Calculated properties

With DFT-r2SCAN, we obtain for Nb<sub>2</sub>Ga<sub>3</sub> in Fdd2 a shear modulus of 80.0 GPa, a Young's modulus of 205 GPa, a Poisson ratio of 0.28, a density of 8.22 g/cm³, a hydrostatic bulk modulus of 156 GPa and a universal anisotropy index of 0.06. Calculations on La<sub>2</sub>PdAgSb<sub>4</sub> in P-4m2 with r2SCAN+rVV10 yield a unscreened plasma energy of free electrons of 3.98 eV, a least unscreened plasma energy over polarisations of 2.43 eV, a lowest plasmon of 13.54 eV, a sunlight absorbed by an opaque piece of 45 %, a daylight through a 10 nm film of 32 % and a width of hyperbolic range of 0.00 eV. With DFT-r2SCAN, we obtain for CsPb<sub>2</sub>PuO<sub>6</sub> in R3 a formation energy of -1.85 eV/atom. Calculations on Sc<sub>5</sub>AsTe<sub>5</sub> in C2/m with r2SCAN+rVV10 yield a field gradient Vzz (As) of 5.63 ×10²¹ V/m², a field gradient's asymmetry (As) of 0.27, a quadrupole coupling size (As) of 42.3 MHz and a highest NQR line (As) of 21.4 MHz.